{"formula": "orthorhombic ordered BeHgS0.5Te1.5", "sg": "Pmm2", "xc": "GLLB-SC", "mean electron mass [m_e]": 0.10}